DFT results

## Ti segregated to the Σ3 (111)[1-10] symmetric tilt GB in body-centred cubic Mo, replacing Mo, 5.82 solute atoms per nm²
LAK + Landauer transport results
remark: the same calculation in r2SCAN missed its lab check on pure metals' clean boundaries; the solute hardly binds there; the solute's site lies off the boundary plane; the functionals differ widely on the added resistance; may not be converged
specific resistance added to the clean boundary's: 0.195 fΩ m²
specific resistance: 1.00 fΩ m²
mean electron reflection probability: 53.8 %
Landauer conductance per area: 0.5369 ×10¹⁵ S/m²

## copper at the Σ7 twist grain boundary on the (0001) plane of hcp ruthenium, replacing Ru, 2.26 solute atoms per nm²
r2SCAN + Landauer transport results
remark: this method missed its lab check on pure metals' clean boundaries; the solute changed the boundary's structure; may not be converged
specific resistance added to the clean boundary's: 0.048 fΩ m²
specific resistance: 0.675 fΩ m²
mean electron reflection probability: 53.2 %
Landauer conductance per area: 0.7886 ×10¹⁵ S/m²

## asymmetric coincidence boundary in fcc Cu (Σ27, 35.4°, (1 -4 1)∥(-11 -4 5)) with an C interstitial, number 1 of 65 candidate sites, most stable first, ranked by a machine-learned force field, solute areal density 1.23 nm⁻²
LAK + Landauer transport results
remark: the same calculation in r2SCAN missed its lab check on pure metals' clean boundaries; the solute changed the boundary's structure
specific resistance added to the clean boundary's: 0.118 fΩ m²
specific resistance: 0.289 fΩ m²
mean electron reflection probability: 24.6 %
Landauer conductance per area: 0.8508 ×10¹⁵ S/m²